DFT results

Formula, System, Method, Remark, Result
interstitial Y in amorphous Ru37Ta37N26, "relaxed from the largest voids, site-averaged", r2SCAN, this method missed its lab check; a learned potential made the glass; some hops end in hardly any well; single hops understate the barrier to diffusion, "Em of the easiest single hop 2.73 eV; transition-state solution energy for the easiest hop, relative to bulk yttrium 2.07 eV"
the aqueous cleavage of the Si-N bond of Si(NH2)2(OH)-NHSiH3 (a cluster model of silicon nitride) by NH2OH (by its O), "3 further explicit waters, etchant at 1 mol/L, associative path", ωB97M-V/C-PCM//B3LYP-D4, "this method missed its lab check; no saddle was found, so a constrained structure stands in for it", Gibbs free energy of TS4 (Si–N cleavage and H transfer) relative to the separated reactants at 25 °C 63.4 kJ mol⁻¹